[DFT (r2SCAN)] Hf₃Sc₄N₈(110) (space group I4/mmm, no. 139): surface energy = 1.31 J/m^2
[DFT (r2SCAN)] Mo₅Sb₂P₄ (space group P-6m2, no. 187): mean atomic volume = 17.8 A^3/atom